Q: What does GGA-PBEsol give for ordered Sn0.25Ge0.5Si0.25O2 [P2/m]?
A: The hole mass (harmonic mean over directions) is 1.413 m_e, the shear modulus (Hill average) is 128.2 GPa, the Young's modulus (Hill average) is 324.6 GPa, the highest zone-centre vibration of the computed cell is 843.7 cm⁻¹, the Poisson's ratio (Hill average) is 0.266 and the longitudinal speed of sound in a polycrystal is 8.181 km/s.

Q: What does r²SCAN give for Pb4CdS5 [Immm]?
A: The hole mass (harmonic mean over directions) is 0.320 m_e.